Calculated properties

Q: What does N12 give for BaMg2Sb2O8 (R-3)?
A: The directionally averaged hole effective mass (harmonic mean) is 1.842 m_e.

Task: estimate the DFT (PBEsol) result for hexagonal ordered Ba$_{1.5}$Ca$_{1.5}$SrTa$_2$O$_9$ (P-6, No. 174).
Answer: directionally averaged hole effective mass (harmonic mean) 2.383 m_e and maximum zone-centre phonon frequency ω$_{max}$ of the modelled cell 818.7 1/cm

Task: estimate the DFT (PBEsol) result for SrAlGaTe4 (I222).
Answer: directionally averaged hole effective mass (harmonic mean) 0.272 m_e, Voigt–Reuss–Hill shear modulus 17.51 GPa, E$_{Hill}$ 43.53 GPa, maximum zone-centre phonon frequency ω$_{max}$ of the modelled cell 315.2 1/cm, ΔE$_{mix}$ vs. I422 SrAl$_2$Te$_4$ and I422 SrGa$_2$Te$_4$ 1.176 meV per atom and ν (Hill average) 0.243

Task: estimate the WC result for rhombohedral CsC$_2$N$_2$Br (R-3m, No. 166) (remark: doubtful).
Answer: directionally averaged hole effective mass (harmonic mean) 3.294 m_e

Task: estimate the EV93 result for orthorhombic Rb$_2$CaI$_3$Cl (Immm, No. 71) (remark: doubtful).
Answer: directionally averaged hole effective mass (harmonic mean) 1.787 m_e

Q: What does r²SCAN+rVV10 give for rhombohedral CaMnF$_6$ (R-3m, No. 166)?
A: The directionally averaged hole effective mass (harmonic mean) is 3.993 m_e and the max. atomic spin moment m$_s$ is 2.556 μB.

Q: What does DFT (r2SCAN) give for NaInS2 (P-3m1)?
A: The directionally averaged hole effective mass (harmonic mean) is 0.712 m_e.

Q: What does DFT (PBEsol) give for cubic YAlF$_6$ (Fm-3m, No. 225) (remark: doubtful)?
A: The directionally averaged hole effective mass (harmonic mean) is 3.778 m_e.

Task: estimate the SCAN+rVV10 result for cubic Sr$_6$ZrO$_8$ (Fm-3m, No. 225) (remark: doubtful).
Answer: directionally averaged hole effective mass (harmonic mean) 1.338 m_e

Task: estimate the mTASK result for rhombohedral Pb$_4$CdSTe$_4$ (R3m, No. 160).
Answer: directionally averaged hole effective mass (harmonic mean) 0.269 m_e

Task: estimate the TASK result for rhombohedral CdAlSbSe (R3m, No. 160).
Answer: directionally averaged hole effective mass (harmonic mean) 0.257 m_e

Task: estimate the DFT (PBEsol) result for monoclinic SrZn$_2$Cl$_6$ (C2/m, No. 12) (remark: doubtful).
Answer: directionally averaged hole effective mass (harmonic mean) 1.950 m_e

Task: estimate the r²SCAN+D3(BJ) result for trigonal ordered Cs$_{0.5}$Na$_{0.5}$AgTe (P-3m1, No. 164).
Answer: directionally averaged hole effective mass (harmonic mean) 0.222 m_e

Task: estimate the N12 result for cubic LiNbOsPb (F-43m, No. 216).
Answer: directionally averaged hole effective mass (harmonic mean) 0.490 m_e, Voigt–Reuss–Hill shear modulus 67.60 GPa, E$_{Hill}$ 178.7 GPa, elastic tensor component C$_{11}$ 233.9 GPa and elastic tensor component C$_{12}$ 133.3 GPa

Q: What does DFT (r2SCAN) give for monoclinic ordered Ba$_{0.2}$Sr$_{0.6}$Ca$_{0.2}$O (Cm, No. 8) (remark: doubtful)?
A: The directionally averaged hole effective mass (harmonic mean) is 0.928 m_e.

Task: estimate the rVV10 result for triclinic Bi$_3$SbS$_4$Br$_4$ (P1, No. 1).
Answer: directionally averaged hole effective mass (harmonic mean) 0.850 m_e, Voigt–Reuss–Hill shear modulus 11.56 GPa, E$_{Hill}$ 30.14 GPa, maximum zone-centre phonon frequency ω$_{max}$ of the modelled cell 291.1 1/cm, ΔE$_{mix}$ vs. C2/m SbSBr and C2/m BiSBr -3.641 meV per atom and ν (Hill average) 0.304

Task: estimate the r²SCAN+D3(BJ)-ATM result for tetragonal ZnCdGeSe$_4$ (I-4, No. 82) (remark: doubtful).
Answer: directionally averaged hole effective mass (harmonic mean) 0.796 m_e

Q: What does DFT (r2SCAN) give for tetragonal ordered Cs$_{0.5}$Rb$_{0.5}$GaO$_2$ (I-4, No. 82)?
A: The directionally averaged hole effective mass (harmonic mean) is 2.416 m_e.

Task: estimate the mBJ result for trigonal CaSbAsO$_6$ (P312, No. 149) (remark: doubtful).
Answer: directionally averaged hole effective mass (harmonic mean) 4.870 m_e

Task: estimate the DFT (PBEsol) result for CaMgC4 (Cmmm).
Answer: directionally averaged hole effective mass (harmonic mean) 1.306 m_e

Task: estimate the DFT (PBEsol) result for KBaBi (F-43m) (remark: doubtful).
Answer: directionally averaged hole effective mass (harmonic mean) 0.982 m_e

Task: estimate the r²SCAN+rVV10 result for monoclinic SrZn$_2$PbTeSe$_3$ (Pm, No. 6).
Answer: directionally averaged hole effective mass (harmonic mean) 0.540 m_e

Task: estimate the DFT (LDA) result for triclinic KSnSe$_3$ (P-1, No. 2).
Answer: directionally averaged hole effective mass (harmonic mean) 0.996 m_e

Q: What does DFT (PBEsol) give for tetragonal Ba$_2$NaAuO$_4$ (P4/mmm, No. 123) (remark: doubtful)?
A: The directionally averaged hole effective mass (harmonic mean) is 1.166 m_e.